DFT results

orthorhombic NpPt (010) (space group Cmcm), 15.4 Å film by DFT-r2SCAN (remark: doubtful: the cells may be in different spin or electronic states, so their differences needn't come from the stated change) → net magnetic moment μ 2.05 μB/atom